First-principles data

crystal & space group & system & functional & remark & principal ¹³⁹La hyperfine coupling of smallest magnitude [MHz] & ¹³⁹La A-tensor principal component (intermediate in magnitude) [MHz] & ¹³⁹La A-tensor principal component (largest in magnitude) [MHz] \\
\hline
hexagonal La2O3 & P-3m1 & Ge on La's site, charge 0, spin 1/2, about C3v symmetry, nucleus: La with 7 O at 2.39 to 2.74 Å, 5.78 Å from the atom with the most spin, mean of 3 alike & HSE06 & this charge is never the stable one; the isotropic part lacks core polarization & 6.55 & 6.62 & 7.90 \\